Simulation summary

Compound, Space group, System, Method, ΔE_f [eV/atom]
InSb2Te4, "R-3m, #166", "atomically thin sheet, 1 monolayer", LDA, -0.1